r2SCAN+rVV10 predicts that CdNaCsS$_{2}$ (I-4m2) has an electron DOS mass m$_{de}$ of 0.28 m0, a CB effective density of states at 300 K of 3.7e+18 cm^-3, a CB1–CB2 separation of 1.67 eV, an effective hole mass of 1.4 m0, a m$_{dh}$* of 1.9 m0 and a valence-band effective DOS at 300 K of 6.5e+19 cm^-3.